Task: estimate the r2SCAN with HSE06 band edges result for an Y5Sn3/ZnO(0001) stack (remark: this method failed its lab check).
Answer: barrier height ΦBn -1.06 eV and barrier height ΦBp 3.56 eV

Task: estimate the r2SCAN+rVV10 result for I4/mmm Bi2O2Te(101) on P42/mnm MgF2(110).
Answer: work of separation (WoS) 0.32 J m-2, shortest interatomic distance across the interface 2.72 Å and interface dipole barrier 0.37 eV

Q: What does r2SCAN+rVV10 give for amorphous Si3N4 on Si(111), slab 3 of 3 (remark: an idealized interface; not checked against measurements)?
A: The inverse areal capacitance of the interface with ions free to relax is 2.2 m²/F and the relaxed-ion interfacial contribution to the equivalent oxide thickness is 0.8 Å.

Q: What does r2SCAN with HSE06 band edges give for a TaN/GaSb(001) stack (remark: this method failed a lab check: a barrier's change between two contacts on one III–V crystal; this method failed a lab check: a barrier's change between two nitrides or other such compounds on Si or Ge)?
A: The barrier height ΦBn is 0.55 eV and the barrier height ΦBp is -0.01 eV.

Q: What does r2SCAN+rVV10 with HSE06 band edges give for the hexagonal CdS(10-10)/CdZnTe2(100) [zincblende (110)] heterojunction?
A: The VBO (CdS − CdZnTe2) is -1.06 eV and the CBO (CdS − CdZnTe2) is -0.40 eV.

Q: What does r2SCAN with hybrid band edges give for amorphous Ta0.6Si0.4O2.3 on In2AsP (remark: a learned potential made the glass; this method failed its lab check)?
A: The CBO (Ta0.6Si0.4O2.3 − In2AsP) is 2.544 eV and the VBO (In2AsP − Ta0.6Si0.4O2.3) is 3.091 eV.

Q: What does r2SCAN+rVV10 with HSE06 band edges give for Sn(100) deposited on Gd2O3(110) (remark: this method failed a lab check: a barrier's change between two metals on one substrate; 4f levels left out)?
A: The barrier height ΦBn is 1.75 eV and the barrier height ΦBp is 3.64 eV.

Q: What does r2SCAN+rVV10 give for Ti(0001)/SrF2(111)?
A: The interface spacing is 1.33 Å.

Q: What does r2SCAN with HSE06 band edges give for LaSi on Si(001), with segregated B (remark: this method failed its lab check)?
A: The barrier height ΦBn is 0.33 eV and the barrier height ΦBp is 0.79 eV.

Q: What does r2SCAN with HSE06 band edges give for largely disordered Pb3Al on amorphous Al2O3 with 4.5 O/nm² between them (remark: a learned potential made the glass; doubtful)?
A: The barrier height ΦBp is 3.751 eV.

Task: estimate the HSE06 + SOC result for an AlGaAs (Al fraction 0.0625)/AlGaAs (Al fraction 0.9375) heterostructure grown on GaAs(110).
Answer: CBO (Al0.9375Ga0.0625As − Al0.0625Ga0.9375As) 0.082 eV, VBO (Al0.0625Ga0.9375As − Al0.9375Ga0.0625As) 0.506 eV, calculated band gap Eg of Al0.0625Ga0.9375As 1.377 eV and calculated band gap Eg of Al0.9375Ga0.0625As 1.964 eV

Q: What does r2SCAN+rVV10 give for Cu3Au(111)/ZnTiO3(10−14)?
A: The interface spacing is 1.59 Å.